DFT results

compound	symmetry	system	method	result
ordered Sc0.125Al0.875N	Cm	nickel replacing scandium, chemically ordered alloy	HSE06	nearest-neighbour Ni–N distance, charge state -2 1.99 Å; off-centre displacement of the Ni atom at charge -2 0.34 Å
cubic boron nitride	-	nickel replacing boron	r2SCAN	nearest-neighbour Ni–N distance, charge state 0 1.78 Å; off-centre displacement of the Ni atom at charge 0 0.01 Å; nearest-neighbour Ni–N distance, charge state -1 1.79 Å; off-centre displacement of the Ni atom at charge -1 0.09 Å; nearest-neighbour Ni–N distance, charge state -2 1.81 Å; off-centre displacement of the Ni atom at charge -2 0.01 Å